DFT results

Crystal  Case  Functional  Remark  Result
Zr(NMe2)4 adsorbed on bare NiAl(110)  coverage 1.08 per nm², intact  r2SCAN+rVV10  -  E_def(surface) 0.53 eV; ΔE_def of the adsorbate 2.90 eV; interaction energy of adsorbate and substrate frozen in their adsorbed geometries -5.94 eV; dispersion component of the adsorption energy from the nonlocal correlation functional -1.08 eV
Zr-N scission by OH⁻ at an oxidized Zr nitride surface (aqueous, cluster model Zr(OH)3-NH2)  3 further explicit waters, etchant at 1 mol/L, hydrolysis  ωB97M-V/C-PCM//B3LYP-D4  this method missed its lab check; the metal has fewer neighbors than in many solids, so may react far more easily than its film; the metal may hold too few waters; ωB97M-V's barriers on metals are below measured ones  largest free energy barrier at 25 °C measured from the reactants or any preceding minimum 43.6 kJ/mol; log10 of the Eyring rate constant per bond (s⁻¹) at 25 °C and 1 M etchant 5.2
reaction AlCpCl* → AlCl* + (Cp)* on Al-terminated Al3Ta(110)  -  harmonic transition-state theory on rev-vdW-DF2  this method missed its lab check on barriers  log10 of the forward rate constant in s⁻¹ at 200 °C 5.3; log10 of the forward rate constant in s⁻¹ at 300 °C 6.6; log10 of the forward rate constant in s⁻¹ at 400 °C 7.6; log10 k_b (s⁻¹ per site, unit coverages) at 300 °C 10.7
interstitial H in amorphous In-Zn-O with an In/Zn atomic ratio of 1/1  162-atom sample no. 1, Fermi level at the conduction band minimum, against ½H2  HSE06  a learned potential made the glass; the activation energy is too high, to judge by measurements  E_f + E_m (lowest formation energy, long-range migration barrier), q = +1 -0.03 eV
amorphous 3:1:1 indium-gallium-zinc oxide  In atom (bonded to 5 O; 2.97 Å from the defect) at interstitial H (charge +1; as a hydroxyl; nearest metals Zn at 2.5 Å, In at 2.7 Å, Zn at 2.7 Å, In at 2.8 Å and Zn at 2.8 Å)  LAK on r2SCAN geometries  such values missed their lab check, which had only other elements; a learned potential made the glass  C_Q(¹¹⁵In) 248 MHz
reaction NbH2(Cp)* → NbH(Cp)* + H* on Si-terminated NbSi2(10-12)  -  r2SCAN+rVV10//rev-vdW-DF2  the same calculation in rev-vdW-DF2 missed its lab check; the surface itself rearranges  activation barrier relative to the adsorbed reactant 0.14 eV
InGaZnO4 (space group R3m) with 6.25% Al substitution on the Zn sublattice (7.7×10²⁰ cm⁻³)  crystal with Ga and Zn in separate layers, periodic array of neutral dopants, at the undoped r2SCAN lattice, no spin-orbit coupling  TASK on r2SCAN geometries  not checked against measurements  no. of mobile electrons per dopant atom 1
the gas-phase dissociation ZnHF → ZnF + H  -  r2SCAN-D4//ωB97X-D3(BJ)  not checked against measurements  energy required to break the bond at T = 0 K 3.41 eV
CCC* on Co/Si-terminated CoSi(100)  -  r2SCAN+rVV10//rev-vdW-DF2  the same calculation in rev-vdW-DF2 missed its lab check; the slab's lower magnetic state isn't used  reaction energy of formation from gaseous CH4 and gaseous H2 6.23 eV
lone Ru adatom on the Mn-alloyed Cu(100) surface, with Mn in 25% of top-layer sites  -  RPBE  the same calculation in r2SCAN+rVV10 missed its lab check on metal adatoms; functionals disagree on its spin; the added element's arrangement is assumed  E_ad, free-atom reference (negative for exothermic adsorption) -3.719 eV
aqueous reaction of H2SO5 with GeH2(GeH3)-GeH3 (a model cluster for germanium) that oxidizes the Ge–Ge bond  3 further explicit waters, etchant at 1 mol/L, its parts already together, one-step oxidation  PBE0-D3(BJ)/SMD//B3LYP-D4  this method missed its lab check; B3LYP-D4 and ωB97M-V disagree, so the saddle may be misplaced; ωB97M-V's barriers for Ge and SiGe are far above those from measured etch rates  largest free energy barrier at 25 °C measured from the reactants or any preceding minimum 118.2 kJ/mol; log10 of the Eyring rate constant per bond (s⁻¹) at 25 °C and 1 M preassociated etchant -7.9
O DB (two Hf backbonds) + H near the a-HfO2/ML-WSe2 interface  1.0 Å into the amorphous HfO2 from interface 2  HISS  one site in one model; a lower structure may be missing; not checked against measurements  passivation reaction energy (negative if exothermic) exchanging atoms with H2 molecules (Fermi level at mid-gap of monolayer WSe2) -0.95 eV